With GAM, we obtain for GaAlHgSe₂Te₂ (C2) (remark: doubtful: it includes the strain energy of another functional's geometry) an energy relative to the composition-weighted average of HgGa₂Se₂Te₂ and HgAl₂Se₂Te₂ in their C2 forms of -0.753 meV/atom.
Calculations on the point defect Au_Hg in HgCN₂ (mercuric cyanamide) (P2₁/c) (on 1 of 8 sublattice sites) with r2SCAN+rVV10 yield a lattice parameter along the a axis of 5.545 angstrom, a b-axis length of 7.006 angstrom, a cell length c of 6.763 angstrom, a ⟨d_NN⟩ (dopant site, 2-fold coordination) of 1.978 angstrom and a relative change in volume per atom of 0.317 %.
With rev-vdW-DF2, we obtain for the (111) surface of Rh3Sn (Pm-3m) (9.0 Å film) a work function of 4.9 eV.
Calculations on Pd₄Ti₃Sb₄ (I4̄2m) with HSE06 yield a cell volume per atom of 21 A^3/atom.